Calculated properties

gas-phase dissociative ionization e⁻ + AlMe(SMe) → AlMe + SMe⁺ (rearranged) + 2 e⁻ by CCSD(T)//ωB97X-D3(BJ) (remark: not checked against measurements) -> minimum energy thermochemically required for the reaction at 0 K 10.16 eV
second intermediate in the aqueous cleavage of the Si-N bond of Si(NH2)2(OH)-NH2 (a cluster model of silicon nitride) by OH⁻ with N(CH3)4⁺, 3 further explicit waters, etchant at 1 mol/L, its parts already together, associative path; at this point: adduct by B3LYP-D4/C-PCM -> distance between the central Si and the leaving N 2.155 angstrom
solid Cr(C20H30Si) (C20H30Si has SMILES Cc1c(C)c(C)[c-]([Si](C)(C)[c-]2c(C)c(C)c(C)c2C)c1C), molecular crystal, space group P-1, 4 formula units per primitive cell by r2SCAN-D4//rev-vdW-DF2 (remark: the same calculation in rev-vdW-DF2 missed its lab check on differences between like compounds) -> sublimation energy excluding zero-point and thermal contributions 113.8 kJ mol⁻¹, latent heat of sublimation at 298 K, estimated by subtracting 2RT from the static energy 108.8 kJ mol⁻¹, van der Waals (D4) contribution to the static-lattice sublimation energy 80.2 kJ mol⁻¹
zinc-blende ZnS (F-43m, cubic), vanadium on the Zn site, each chemical potential set to the energy per atom of the pure element by r2SCAN with HSE06 band edges (remark: not checked against measurements) -> formation energy ΔEf with the Fermi level at the center of the bandgap 0.37 eV, ground-state defect charge for EF − EV = Eg/2 1 e
indium zinc oxide (amorphous, 1 In per 3 Zn), O atom (neighbours Zn at 1.97 Å (which has 4 O), Zn at 2.11 Å (4 O), In at 2.18 Å (5 O), In at 2.26 Å (6 O); 2.54 Å from the defect) at interstitial H (charge -1; as H on metal; nearest metals Zn at 1.6 Å, In at 1.9 Å, Zn at 2.4 Å, Zn at 3.1 Å and Zn at 3.4 Å) by r2SCAN (remark: such values missed their lab check; a learned potential made the glass; usually not the lowest form at this charge; the sign means little, as η is near 1) -> C_Q(¹⁷O) -1.85 MHz, EFG asymmetry parameter η 0.95
HfAl₂O₅ with an amorphous structure, reaction Hf-O + NH3 → Hf-NH2 + H-O of one molecule with one Hf-O bond, attack on Hf bonded to 6 O, cleaving one 1.96 Å bond to O that bridges 2 Hf at 139°, site chosen for low product energy by r2SCAN on r2SCAN+rVV10 geometries (remark: not checked against measurements; a learned potential made the glass; other bonds change too; the search is unsure in glasses with a metal) -> pre-reaction complex (PRC) formation energy from the free gas molecule and the empty glass host 1.18 eV
O vacancy with extra SH, near the a-Al₂O₃/a-InGaZnO₄ interface, depth in a-InGaZnO₄ = 0.2 Å, relative to interface 1 by HSE06 (remark: one site in one model; a metastable level; the glass itself may hold the carrier; the passivant doesn't stay bonded at the defect; an unsure charge correction; its depth differs with its charge; this method missed its lab check) -> ε(+5/+4) − E_VBM, a-InGaZnO₄ 2.47 eV
AlN(0001), with three F for every four top Al atoms, after adsorbing 4.0 HF per nm², 1.00 nm² cell by r2SCAN+rVV10 (remark: a rebuilt layer, which a real surface needn't reach; from a provisional projection; the polar slab has an unscreened field) -> mean pre-modification ICOHP of the unbroken back bonds to Al for a lifted surface N atom that binds 3 added H -5.81 eV, mean ICOHP of unbroken N–Al backbonds after surface modification (lifted surface N bound to 3 added H) -5.00 eV
3C-SiC (F-43m), Cu on Si's site, 3C polytype, charge +1, spin 1, about C3v symmetry, nucleus: C with 3 Si at 1.87 to 1.89 Å and 1 Cu at 2.00 Å, 2.0 Å from the atom with the most spin, mean of 3 alike by HSE06 -> principal ¹³C hyperfine coupling constant of smallest magnitude 6.51 MHz, principal ¹³C hyperfine coupling constant of intermediate magnitude 9.95 MHz, A(¹³C) principal value (largest in magnitude) 61.1 MHz, core contribution to A_iso(¹³C) -21.7 MHz
indium gallium oxide (amorphous, 1 In per 5 Ga), O atom (of a hydroxyl; neighbours Ga at 1.86 Å (which has 4 O), In at 2.11 Å (6 O); H at 0.986 Å; 0.99 Å from the defect) at interstitial H (charge -1; as a hydroxyl; nearest metals Ga at 2.2 Å, Ga at 2.4 Å, In at 2.7 Å, In at 3.0 Å and Ga at 3.2 Å) by LAK on r2SCAN geometries (remark: such values missed their lab check; a learned potential made the glass; metals trap two of the electrons, and in HSE06 such forms are almost never as stable as charge +1; includes a lasting rearrangement of the glass) -> C_Q(¹⁷O) 5.70 MHz, EFG asymmetry parameter η 0.63
InSb (F-43m) with Zn on 1.56% of the In sites (2.3×10²⁰ cm⁻³), periodic array of neutral dopants, at the undoped r2SCAN+rVV10 lattice, no spin-orbit coupling by TASK on r2SCAN geometries (remark: the same calculation in HSE06 missed its lab check) -> shift of the absorption edge to higher energy 0.268 eV, optical effective mass of the valence-band holes 0.356 m_e, unscreened free-carrier plasma energy 0.934 eV
near-interfacial As vacancy in the HfO₂/GaAs(001) heterostructure (Ga-terminated substrate), GaAs side of interface 1 (upper cation-terminated (001) face, against HfO₂), 4.7 Å deep, coordinated by 4 Ga by HSE06 (remark: one site in one model; this method missed its lab check) -> disproportionation energy U_eff for 2 D^q → D^(q+1) + D^(q−1), q = +2 -0.33 eV, disproportionation energy U_eff for 2 D^q → D^(q+1) + D^(q−1), q = +1 1.05 eV
Si₃H₈* → SiH₃SiH₂SiH₂* + H* on Ni/Si-terminated NiSi(111) with 1.9 (Cp) per nm² already adsorbed, 1.54 nm² of surface per periodic cell by harmonic transition-state theory on optB88-vdW//rev-vdW-DF2 (remark: the same calculation in rev-vdW-DF2 missed its lab check on clean surfaces' barriers; getting through the layer probably has a higher barrier) -> log10 of the rate constant of the forward reaction in s⁻¹ at 200 °C 9.1, log10 of the rate constant of the forward reaction in s⁻¹ at 300 °C 9.5, log10 of the rate constant of the forward reaction in s⁻¹ at 400 °C 9.8, 300 °C reverse rate constant per site at unit coverages, log10(k/s⁻¹) -0.9, log10 of the reactive uptake coefficient at 300 °C, excluding site blocking by the layer -0.7
CNH adsorbed on Si/Ti-terminated Ti5Si3(0001) by rev-vdW-DF2 (remark: the program warned about an electronic state; an adsorbed atom has sunk below the surface) -> wavenumber of the stiffest harmonic adsorbate mode 2352 cm^-1
cubic Sc₂O₃ (Ia-3, cubic), Ta on the Sc site, 24d site, 6-fold O coordination, mean distance 2.12 Å by r2SCAN with HSE06 band edges (remark: a charge may not be stable) -> lowest stable charge state -3 e
amorphous In-Ga-Zn-O (In:Ga:Zn = 10:1:1), O atom (bonded to 4 In; to 3 In without the defect; 2.80 Å from the defect) at an O vacancy with one H 2.3 Å away (charge -1; as H on metal; the missing O was bonded to 3 In; the metals nearest to the vacant site are In at 1.5 Å, In at 1.9 Å, In at 2.3 Å, In at 3.1 Å and In at 3.5 Å) by HSE06 on r2SCAN geometries (remark: such values missed their lab check; a learned potential made the glass; it may ionize in a larger cell; metals trap two of the electrons, and in HSE06 such forms are almost never as stable as charge +1) -> C_Q(¹⁷O) 3.16 MHz
amorphous In-Ga-Zn-O (In:Ga:Zn = 3:1:2), Zn atom (bonded to 4 O; 3.95 Å from the defect) at interstitial H (charge -1; as H on metal; nearest metals In at 1.9 Å, In at 2.0 Å, Zn at 2.3 Å, Zn at 2.8 Å and In at 3.2 Å) by r2SCAN (remark: not checked against measurements; a learned potential made the glass; usually not the lowest form at this charge; without the cell's charged background, about 0.2 eV higher per unit of positive charge; with the core hole its sign may differ) -> Zn 1s binding energy shift in the initial-state approximation, relative to the Zn mean in the pristine film -0.28 eV, initial-state ΔBE(Zn 1s) vs. the same atom without the defect -0.01 eV
Pd (Fm-3m, cubic), vacancy-trapped bromine, Br coordinated by 12 Pd, vacancy formation energy included, Br referenced to gas-phase Br₂ by RPBE on rescaled r2SCAN geometries (remark: not checked against measurements; run without spin, though r2SCAN would give the crystal moments) -> energy of solution ΔE_sol (ZPE not included) 1.44 eV, heat of solution with the ZPE correction calculated in r2SCAN 1.44 eV
V_O near the a-ZrO₂/a-Al₂O₃ interface, 0.9 Å into the amorphous Al2O3 from interface 1, total charge +2, reaction: H in the O vacancy + H on a nearby anion → the vacancy + H2 by HSE06 (remark: one path at one site in one model; an end point may not be fully relaxed; may include a change elsewhere in the stack; the products have a lower arrangement; not checked against measurements) -> reverse reaction barrier 0.74 eV, energy of the final state relative to the initial state 0.07 eV
the gas-phase ligand exchange Ti(N(CH3)2)2Cl2 + Al(CH3)3 → Ti(N(CH3)2)2(CH3)Cl + Al(CH3)2Cl by ωB97X-D3(BJ) -> r_Ti–C (new bond in product 1) 2.08 angstrom, Mayer bond order (MBO) of the newly formed Ti–C bond in the first product 1.14, charge on Ti in the first product from Hirshfeld population analysis 0.48 e, new Al–Cl bond length in the second product 2.11 angstrom, second-product Mayer bond order for the newly created Al–Cl bond 1.14, Hirshfeld charge on Al in the second product 0.58 e
gas-phase dissociative ionization e⁻ + Te(OH)(OtBu) → Te(OtBu)⁺ + OH + 2 e⁻ by CCSD(T)//ωB97X-D3(BJ) (remark: not checked against measurements) -> minimum energy thermochemically required for the reaction at 0 K 10.85 eV
ZnInGaO₄ (R3m, rhombohedral), vacant O lattice site, ordered model, O site coordinated by 1 Zn and 3 In, charge state +2 by PBEsol (partly with r2SCAN force constants) + T-matrix (remark: not checked against measurements; the defect's scattering is probably a little low; a charged defect's resonance can depend on the cell's size; the real, disordered material conducts heat much less well; a lower structure may have been missed; this charge state may not be the stable one) -> frequency of the lowest phonon-scattering resonance, sharp or broad, determined from scattering phase shifts 2.2 THz
N2O adsorbed on bare TiN(111), ending in Ti, coverage 1.08 per nm², intact by r2SCAN+rVV10 (remark: the slab's magnetism is unchecked; the slab's magnetism is probably much exaggerated; at best metastable, as a reacted form is lower in r2SCAN+rVV10) -> closest bonding distance of adsorbate N to surface Ti 2.02 angstrom, closest bonding distance of adsorbate O to surface Ti 2.08 angstrom, largest-magnitude change in N-N bond length on adsorption (signed) 0.244 angstrom, maximum change in N–O bond length upon adsorption 0.196 angstrom
β-Ga₂O₃, Li on the Ga site adjacent to Cl on the O site, charge +1, spin 1, on the Ga site with 4 O at a mean 1.84 Å and the O site with 3 Ga at a mean 1.91 Å, about Cs symmetry, nucleus: Ga with 4 O at 1.82 to 1.89 Å, 1.89 Å from the atom with the most spin, mean of 2 alike by DD-PBE0 on HSE06 geometries (remark: the sign means little, as η is near 1) -> e²qQ/h for ⁶⁹Ga -24.8 MHz